formula & case & functional & remark & result \\
\hline
Rh(Me-amd)(CO)₂* → Rh(CH₃NC(CH₃)NCH₂)(CO)₂* + H* over Rh(111) at 23.5 preadsorbed B per nm² & 1.57 nm² cell, Me-amd: N,N'-dimethylacetamidinate & rev-vdW-DF2 & this method missed its lab check on clean surfaces' barriers; the layer has a lower arrangement that the search missed; the surface itself rearranges; the search may have missed a lower arrangement of the layer & TS energy vs. gas-phase reactant -2.46 eV \\
the reaction CH3CH2I* → CH2CH2I* + H* on Ru(0001) precovered with 5.9 Cl per nm² & 1.02 nm² cell & optB88-vdW//rev-vdW-DF2 & the same calculation in rev-vdW-DF2 missed its lab check on clean surfaces' barriers; the barrier may be too high, as the path starts above the reactants' lowest state; any barrier to entering the layer is left out & TS energy vs. gas-phase reactant -0.03 eV \\
MoO₂Br₂* → MoOBr₂* + O* on Mo(321) already carrying 10.8 × 10¹⁴ H adatoms/cm² & slab cell with a surface area of 1.11 nm² & RPBE//rev-vdW-DF2 & further bonds break past the saddle & TS energy vs. gas-phase reactant -2.16 eV; coverage-induced shift of the transition-state energy from its clean-surface value, both relative to the gas phase 2.03 eV \\
the reaction Ir(CH2CHCH2)(CO)3* → Ir(CH2CHCH2)(CO)2* + CO* on Ir(211) precovered with 2.2 CH2CHCH2 per nm² & 1.82 nm² cell & RPBE//rev-vdW-DF2 & - & TS energy vs. gas-phase reactant 0.01 eV \\
the reaction SiH2Cl2* → SiHCl2* + H* on Si-terminated tetragonal WSi2(112) precovered with 6.4 Br per nm² & 1.24 nm² cell & optB88-vdW//rev-vdW-DF2 & the same calculation in rev-vdW-DF2 missed its lab check on clean surfaces' barriers; the layer has a lower arrangement that the search missed; the barrier may be too high, as the path starts above the reactants' lowest state; the surface itself rearranges; the layer rearranges into a higher form than its reference, and a lower one may exist & TS energy vs. gas-phase reactant 1.18 eV \\
reaction H2* → 2 H* on Si-terminated C54-TiSi2(111) precovered with 10.3 Cl per nm² & slab cell with a surface area of 1.36 nm² & rev-vdW-DF2 & this method missed its lab check on clean surfaces' barriers; the layer has a lower arrangement that the search missed; the barrier may be far too high, as the path may not begin at the reactant's lowest pose; the surface itself rearranges; counts from the reactant's rearranged layer; the top may be too high, as its layer is in a higher form than the reactant's; may include a further rebuilding of the surface & TS energy vs. gas-phase reactant 0.37 eV; coverage-induced shift of the transition-state energy from its clean-surface value, both relative to the gas phase 0.20 eV \\